Calculated properties

Mo2PdV3 (P4/mmm, #123) was studied in DFT (PBEsol), where its elastic stiffness constant C33 equals 368.7 GPa, its elastic stiffness constant C44 equals 45.39 GPa, its Hill-averaged Poisson ratio equals 0.363, its aggregate compressional wave velocity VP equals 5.971 km/s, its transverse elastic wave velocity in the polycrystal equals 2.772 km/s and its Debye characteristic temperature from elastic data equals 385.1 K.

Within DFT (PBEsol), GeIn4S3 (I4/mmm, #139) is found to have an elastic stiffness constant C33 of 130.4 GPa, an elastic stiffness constant C44 of 28.67 GPa, a Hill-averaged Poisson ratio of 0.280, an aggregate compressional wave velocity VP of 4.366 km/s, a transverse elastic wave velocity in the polycrystal of 2.414 km/s and a Debye characteristic temperature from elastic data of 287.4 K.

Cu2LaO4Y (P-3m1, #164) was studied in DFT (PBEsol), where its elastic stiffness constant C33 equals 240.6 GPa, its elastic stiffness constant C44 equals 11.37 GPa and its Hill-averaged Poisson ratio equals 0.387.

GaNiPtSc (P63mc, #186) was studied in DFT (PBEsol), where its elastic stiffness constant C33 equals 222.5 GPa, its elastic stiffness constant C44 equals 49.05 GPa, its Hill-averaged Poisson ratio equals 0.357, its aggregate compressional wave velocity VP equals 4.626 km/s, its transverse elastic wave velocity in the polycrystal equals 2.182 km/s and its Debye characteristic temperature from elastic data equals 293.6 K.

CHfN2Zr2 (I4/mmm, #139) was studied in DFT (PBEsol), where its elastic stiffness constant C33 equals 553.5 GPa, its elastic stiffness constant C44 equals 155.4 GPa, its Hill-averaged Poisson ratio equals 0.220, its aggregate compressional wave velocity VP equals 7.369 km/s, its transverse elastic wave velocity in the polycrystal equals 4.413 km/s and its Debye characteristic temperature from elastic data equals 635.7 K.

Within DFT (PBEsol), Ba5O4 (I4/m, #87) is found to have an elastic stiffness constant C33 of 93.56 GPa, an elastic stiffness constant C44 of 29.00 GPa, a Hill-averaged Poisson ratio of 0.258, an aggregate compressional wave velocity VP of 3.872 km/s, a transverse elastic wave velocity in the polycrystal of 2.212 km/s and a Debye characteristic temperature from elastic data of 255.8 K.

BiInN2Sc4 (P-6m2, #187) was studied in DFT (PBEsol), where its elastic stiffness constant C33 equals 198.5 GPa, its elastic stiffness constant C44 equals 56.63 GPa, its Hill-averaged Poisson ratio equals 0.249, its aggregate compressional wave velocity VP equals 5.479 km/s, its transverse elastic wave velocity in the polycrystal equals 3.168 km/s and its Debye characteristic temperature from elastic data equals 407.2 K.

Within DFT (PBEsol), Al5CuNi2Ti2 (P4/mbm, #127) is found to have an elastic stiffness constant C33 of 219.0 GPa, an elastic stiffness constant C44 of 93.19 GPa, a Hill-averaged Poisson ratio of 0.280, an aggregate compressional wave velocity VP of 6.864 km/s, a transverse elastic wave velocity in the polycrystal of 3.795 km/s and a Debye characteristic temperature from elastic data of 521.3 K.

Within rVV10, Pt5S4Se6 (P3m1, #156) is found to have an elastic stiffness constant C33 of 37.86 GPa, an elastic stiffness constant C44 of 27.87 GPa and a Hill-averaged Poisson ratio of 0.245.

Ga2PZr6 (P-62m, #189) was studied in hybrid DFT (HSE06), where its elastic stiffness constant C33 equals 203.9 GPa, its elastic stiffness constant C44 equals 91.58 GPa, its largest normal-mode wavenumber at the simulation cell's Brillouin-zone center equals 379.2 cm^-1, its Hill-averaged Poisson ratio equals 0.246, its aggregate compressional wave velocity VP equals 5.899 km/s and its transverse elastic wave velocity in the polycrystal equals 3.424 km/s.

Within DFT (PBEsol), K3Au3As2 (R-3m) is found to have an elastic stiffness constant C33 of 55.15 GPa, an elastic stiffness constant C44 of 10.65 GPa, a Hill-averaged Poisson ratio of 0.325, an aggregate compressional wave velocity VP of 2.473 km/s, a transverse elastic wave velocity in the polycrystal of 1.259 km/s and a Debye characteristic temperature from elastic data of 140.3 K.

CrNTa (P31m, #157) was studied in DFT (PBEsol), where its elastic stiffness constant C33 equals 432.6 GPa, its elastic stiffness constant C44 equals 167.4 GPa, its Hill-averaged Poisson ratio equals 0.294, its aggregate compressional wave velocity VP equals 6.337 km/s, its transverse elastic wave velocity in the polycrystal equals 3.421 km/s and its Debye characteristic temperature from elastic data equals 506.9 K.

Cl4Cs2I2Nb (I4/mmm, #139) was studied in DFT (PBEsol), where its elastic stiffness constant C33 equals 13.71 GPa, its elastic stiffness constant C44 equals 7.36 GPa, its Hill-averaged Poisson ratio equals 0.264, its aggregate compressional wave velocity VP equals 2.174 km/s, its transverse elastic wave velocity in the polycrystal equals 1.231 km/s and its Debye characteristic temperature from elastic data equals 126.1 K.

C4MoTi2W (R3m, #160) was studied in DFT (PBEsol), where its elastic stiffness constant C33 equals 541.4 GPa, its elastic stiffness constant C44 equals 204.5 GPa, its Hill-averaged Poisson ratio equals 0.246, its aggregate compressional wave velocity VP equals 8.130 km/s, its transverse elastic wave velocity in the polycrystal equals 4.718 km/s and its Debye characteristic temperature from elastic data equals 723.0 K.

Within DFT (PBEsol), SrScPt2Zn (I-4m2) is found to have an elastic stiffness constant C33 of 159.0 GPa, an elastic stiffness constant C44 of 30.41 GPa, a Hill-averaged Poisson ratio of 0.354, an aggregate compressional wave velocity VP of 3.775 km/s, a transverse elastic wave velocity in the polycrystal of 1.795 km/s and a Debye characteristic temperature from elastic data of 219.0 K.

Within DFT (r2SCAN), Ga2SiTe (I-42d, #122) is found to have an elastic stiffness constant C33 of 92.73 GPa, an elastic stiffness constant C44 of 44.76 GPa, a Hill-averaged Poisson ratio of 0.243, an aggregate compressional wave velocity VP of 4.695 km/s, a transverse elastic wave velocity in the polycrystal of 2.737 km/s and a Debye characteristic temperature from elastic data of 306.0 K.